Calculated properties

Crystal	Space group	Method	ΔHf [eV atom⁻¹]
HfNbCN	R3m	r2SCAN	-1.32
CaCdF₄	#65	PBEsol	-3.00